{"formula": "Lu2S3", "sg": "Fddd", "xc": "PBEsol", "volume [Å³/atom]": 23.3}
{"formula": "HfO₆SnZn₂", "sg": "R3, rhombohedral", "xc": "SevenNet-l3i5 (machine-learned potential)", "wavenumber of the lowest-lying optical phonon at the Brillouin zone centre (negative if imaginary) [cm^-1]": 67.22}
{"formula": "Co₄FePd₂Pt₃", "sg": "Pmm2, orthorhombic", "case": "at 15 GPa", "xc": "PBEsol+DMFT", "largest local d moment surviving at long times in the paramagnet [μB]": 2.506, "largest unscreened (instantaneous) d-shell local moment [μB]": 2.761}
{"formula": "Ge₂Si₂U₃", "sg": "I4/mmm, tetragonal", "xc": "HSE06", "remark": "doubtful: it includes the strain energy of another functional's geometry", "formation energy [eV/atom]": -0.29}
{"formula": "Pd₂Ta₃", "sg": "I4/mmm, tetragonal", "case": "+3% biaxial strain in (100), no Poisson relaxation", "xc": "v2-sregTM", "density of states N(E) averaged over approximately EF ± 0.2 eV [states/eV per atom]": 0.735}
{"formula": "Ca2AuO2I", "sg": "R-3m", "case": "+1.5% biaxial strain in the (10-10) plane, other dimensions held", "xc": "HSE06", "computed min. direct gap [eV]": 3.639, "50th-percentile optical transition energy [eV]": 7.732}
{"formula": "Nb₃Ni₄", "sg": "I4/mmm, tetragonal", "xc": "MACE-MPA-0 (machine-learned potential)", "volume [Å³/atom]": 14.1}
{"formula": "tin monoxide", "sg": "P6₃mc, hexagonal", "case": "cell parameters taken from PbO", "xc": "r2SCAN+rVV10", "computed energy band gap [eV]": 1.54, "experiment": "unstrained SnO (P4/nmm): band gap 0.7 eV (indirect, approximate)"}
{"formula": "NiAuAgIn2", "sg": "P3m1", "case": "-1% uniaxial strain along [11-20]", "xc": "PET-OMat-S (machine-learned potential)", "energy relative to the unstrained structure [meV/atom]": 0.144, "uniaxial stress (+ tensile, − compressive) [GPa]": -0.228}
{"formula": "Ag₃Cu₃Sn₂", "sg": "R3m, rhombohedral", "xc": "r²SCAN", "volume [Å³/atom]": 16.5}
{"formula": "Ga₂OTi₆", "sg": "Fm3̄m, cubic", "xc": "PBEsol", "G_VRH [GPa]": 56.81, "E_Hill [GPa]": 151.2, "elastic stiffness constant C11 [GPa]": 183.0, "elastic stiffness constant C12 [GPa]": 131.7, "elastic stiffness constant C44 [GPa]": 96.03, "Poisson's ratio (Hill)": 0.331}
{"formula": "C₂H₄N₂NiSe₄", "sg": "P2₁/c, monoclinic", "xc": "HSE06", "computed min. direct gap [eV]": 2.689, "directionally averaged hole effective mass (harmonic mean) [m0]": 1.853}